r2SCAN+rVV10 predicts that trigonal Mg₃Al₄As₆S₈Cl₂ (space group P3̄m1) has a formation energy of -1.1 eV/atom.
r²SCAN predicts that monoclinic Ca₇H₁₂F₂ (space group C2/m) has a density of 1.97 g/cm³, an energy above competing phases of 23 meV/atom and a cohesive energy of 3.27 eV/atom.